Computed values

| compound | case | method | remark | result |
|---|---|---|---|---|
| pristine Ru(0001) | surface Ru atom (bonded to 9 Ru, and to Cl of the adsorbate; level with the adsorbate-free surface's top heavy atom; one of 9 alike) beside reacted GeCl4 (split into ClGe (on Ru) and 3 × Cl (on Ru)), coverage 0.99 × 10¹⁴ cm⁻² | RPBE ΔSCF on r²SCAN+rVV10 geometries | its lab check passed, but had no case like this; other products may be lower | Ru 3d5/2 core-level binding energy relative to EF (calibrated against one experimental peak) 279.77 eV; ΔEB(Ru 3d5/2) relative to the substrate line -0.23 eV |
| bare, unpassivated (110) RuAl | surface Ru atom (bonded to 6 Al and 4 Ru, and to O of the adsorbate; level with the adsorbate-free surface's top heavy atom) beside intact adsorbed EtCOOH, coverage 1.00 × 10¹⁴ cm⁻² | r²SCAN ΔSCF on r²SCAN+rVV10 geometries | its lab check passed, but had no case like this; its calibration, in a metal, may not carry over | Ru 3d5/2 core-level binding energy relative to EF (calibrated against one experimental peak) 278.67 eV |